Calculations on the recoil ejection of CH3 from the surface of α-cristobalite SiO2(101) with 4.9 OCH3 per nm² (kick along the outward normal to the group CH3 as a whole, which has 1 C-O bond to the surface and whose C lies 1.02 Å below the highest atom, 1.63 nm² cell at 0 K, one trajectory after a recoil of 6.186 eV) with r2SCAN molecular dynamics yield a sphere-integrated magnetic moment on the CH₃ fragment after 157.25 fs of 0.46 Bohr magnetons and a sphere-integrated magnetic moment on the CH₃ fragment after 196.25 fs of 0.45 Bohr magnetons.
With r2SCAN molecular dynamics, we obtain for the recoil ejection of CH3 from the surface of Si(111), with one CH3 on each top Si atom (kick along the outward normal to the group CH3 as a whole, which has 1 C-Si bond to the surface and whose C lies 0.40 Å below the highest atom, 1.15 nm² cell at 0 K, one trajectory after a recoil of 3.687 eV) a sphere-integrated magnetic moment on the CH₃ fragment after 8.21 fs of 0.00 Bohr magnetons, a sphere-integrated magnetic moment on the CH₃ fragment after 18.71 fs of 0.00 Bohr magnetons, a sphere-integrated magnetic moment on the CH₃ fragment after 32.21 fs of 0.34 Bohr magnetons, a sphere-integrated magnetic moment on the CH₃ fragment after 51.71 fs of 0.41 Bohr magnetons and a sphere-integrated magnetic moment on the CH₃ fragment after 77.21 fs of 0.44 Bohr magnetons.